Bi substituting for Ni in La3NiAlS7 (P63) (1 in 4) was studied in DFT-HSE06 (remark: not the ground state), where its calculated gap between filled and empty levels equals 1.559 eV, its net spin moment of the cell equals 5 μB and its largest spin moment on one atom equals 1.533 μB. Within DFT-r2SCAN, tetragonal Cu2In3Ga (P-4m2, No. 115) is found to have a density of states within about 0.4 eV of the Fermi level of 0.301 states/eV per atom. A neutral Se vacancy defect in a sheet of BiSeBr (relative to the pure elements, supercell of 36 atoms) was studied in DFT-HSE06, where its defect formation energy equals 2.1 eV. Within DFT-PBEsol, Mn substituting for Ru in La5Ru3Al2 (I213) (1 in 12) (remark: doubtful) is found to have a substitution energy of 1.5 eV. Within PBEsol+DMFT, the (001) facet of tetragonal PtNi2 (I4_1/amd, No. 141) (thickness t = 16.5 Å) is found to have a largest lasting moment of a d shell in the paramagnet of 0.622 μB, a largest instantaneous moment of a d shell of 1.070 μB and a mass enhancement of the quasiparticles of 2.101. In4TeSe2S (P2/m) was studied in PET-MAD-S 1.6+D3(BJ) (machine-learned potential), where its shear modulus (Hill average) equals 15.51 GPa, its Young's modulus (Hill average) equals 39.38 GPa, its highest zone-centre vibration of the computed cell equals 273.9 cm⁻¹ and its Poisson's ratio (Hill average) equals 0.270. A (110) film of RhPt4 (about 9 Å thick ({210} on the underlying cubic axes), with Pd for the outermost Pt) was studied in HLE17, where its work function equals 5.6 eV. hexagonal La6PdIn2 (P-62m, No. 189) was studied in DFT-r2SCAN, where its lattice constant a equals 9.105 Å, its lattice constant c equals 3.999 Å, its density equals 6.763 g/cm³, its mean distance to the nearest neighbour equals 3.232 Å and its mean distance from Pd to its 6 nearest neighbours equals 3.000 Å. Sb on the Si site in monoclinic Si2SSe3 (Cm, No. 8) (12.5% Sb doping) was studied in DFT (LDA) (remark: doubtful: the k-mesh, or the interpolation on it, may be too coarse), where its net spin moment of the cell equals 0.333 μB and its largest spin moment on one atom equals 0.103 μB. The (101) facet of tetragonal Ta4NiP (P4/mcc, No. 124) (thickness t = 5.7 Å) was studied in DFT-HSE06, where its calculated band gap equals 0.0 eV. Within DFT-r2SCAN, triclinic Mg11AuZn2Ga2 (P1, No. 1) (middle pair) (remark: doubtful: the cell, or its vacuum, may be too small for this result) is found to have an interaction energy of the pair (negative for attraction) of -0.198 eV. Ga2AlPAs2 (C2) was studied in DFT-r2SCAN, where its lattice constant a equals 5.603 Å, its lattice constant b equals 16.78 Å and its lattice constant c equals 5.601 Å. Sc4TiAl3 (P4/mmm) was studied in DFT-PBEsol, where its lattice constant a equals 4.749 Å and its lattice constant c equals 6.820 Å. Within r²SCAN+rVV10, orthorhombic KNa2P (Pmmn, No. 59) (remark: doubtful) is found to have a hole mass (harmonic mean over directions) of 0.465 m_e. The (101) facet of tetragonal Sr2Pd (I4/mcm, No. 140) (thickness t = 5.1 Å) was studied in r²SCAN+SOC, where its work function equals 2.5 eV. Within DFT-r2SCAN, trigonal Zr3TaW8 (P3m1, No. 156) is found to have a density of 14.62 g/cm³, a mean distance to the nearest neighbour of 2.805 Å, a lattice constant a of 5.388 Å, a lattice constant c of 8.702 Å, a mean distance from Ta to its 16 nearest neighbours of 3.170 Å and a mean distance from Zr to its 16 nearest neighbours of 3.184 Å. The (100) facet of tetragonal Cd4ZnS4Te (I-4m2, No. 119) (thickness t = 8.3 Å) was studied in r²SCAN+SOC (remark: doubtful: it includes the strain energy of another functional's geometry), where its surface energy equals 0.4 J/m2. Within DFT-HSE06, Ta on the Zr site in rhombohedral Zr3Mo3N4 (R32, No. 155) (1 in every 12 substituted) is found to have a density of states within about 0.4 eV of the Fermi level of 0.381 states/eV per atom. Within DFT-HSE06, the (11-20) surface of Zr2B (R3m) (7.9 Å film) (remark: doubtful: the cells may differ in a second way, such as a distortion that only some of them made, so their differences needn't come from the stated change) is found to have a density of states within about 0.2 eV of the Fermi level of 0.759 states/eV per atom. Within DFT-PBEsol, O on the As site in B8 AlAs (1 in every 18 substituted) is found to have a density of states within about 0.4 eV of the Fermi level of 0.195 states/eV per atom. Bi substituting for Te (next to 1 Be and 3 Hg) in BeHg3Te4 (Amm2) (1 in 16) was studied in SevenNet-l3i5 (machine-learned potential), where its substitution energy equals 0.9 eV. A neutral C vacancy defect (next to 6 Ta) in trigonal TaWC (P-3m1, No. 164) (relative to the pure elements, supercell of 48 atoms) was studied in r²SCAN+SOC (remark: doubtful: it includes the strain energy of another functional's geometry), where its defect formation energy equals 3.3 eV. A neutral Se vacancy defect (site 2 of 2) in triclinic Ge8SSe2Te5 (P1, No. 1) (relative to the pure elements, supercell of 48 atoms) was studied in DFT-HSE06 (remark: doubtful: it includes the strain energy of another functional's geometry), where its defect formation energy equals 2.4 eV. Pb on the Ga site in trigonal Ba2Mg6Ga3 (P31m, No. 157) (1 in every 9 substituted) was studied in DFT-r2SCAN, where its lattice constant a equals 8.700 Å, its lattice constant c equals 4.678 Å, its mean distance from the doped site to its 5 nearest neighbours equals 2.985 Å and its change in volume per atom equals 1.217 %. Within r²SCAN+D3(BJ)-ATM, a neutral Zn vacancy defect (site 2 of 2) in rhombohedral ScZn2SbO6 (R3, No. 146) (40-atom supercell) is found to have a net spin moment of the cell of 2 μB and a largest spin moment on one atom of 0.199 μB. tetragonal AgCd2AlTe4 (I-42m, No. 121) was studied in DFT-PBEsol, where its bulk modulus equals 45 GPa. Ta on the Sc site in tetragonal YSc2Pt9 (P4/mmm, No. 123) (1 in every 4 substituted) was studied in r²SCAN+rVV10, where its substitution energy equals 0.9 eV. tetragonal SrRuGa (P4/nmm, No. 129) was studied in DFT-r2SCAN, where its lattice constant a equals 4.586 Å, its lattice constant c equals 6.782 Å, its density equals 6.018 g/cm³, its mean distance to the nearest neighbour equals 2.703 Å and its shortest distance between two atoms equals 2.496 Å. Within PET-MAD-S 1.6 (machine-learned potential), trigonal RhPd2In6 (P-3m1, No. 164) is found to have an elastic constant C44 of 19.32 GPa, a Poisson's ratio (Hill average) of 0.399, a longitudinal speed of sound in a polycrystal of 3.649 km/s, a transverse speed of sound in a polycrystal of 1.499 km/s and an elastic Debye temperature of 181.2 K. Within DFT-r2SCAN, neutral antisite Y on the Te sublattice (site 1 of 2) in rhombohedral Y8SiBi3Te4 (R-3m, No. 166) (32-atom supercell) is found to have a mean outward shift of the defect site's first shell of neighbours of 0.169 Å and a largest shift of a host atom of 0.373 Å. Within DFT-r2SCAN, tetragonal ZrIrPtZn (I-4m2, No. 119) is found to have a lattice constant a of 4.152 Å, a lattice constant c of 7.394 Å, a density of 14.17 g/cm³, a mean distance to the nearest neighbour of 2.780 Å and a shortest distance between two atoms of 2.780 Å. Within DFT-PBEsol, Br on the O site (site 4 of 5) in orthorhombic Sr2Ta2O7 (Cmcm, No. 63) (1 in every 28 substituted) is found to have a calculated widest gap near the Fermi level of 3.026 eV and a calculated gap between filled and empty levels of 0.000 eV. Measurements on undoped Sr2Ta2O7 (Cmcm) find a band gap of 4.6 eV (powder).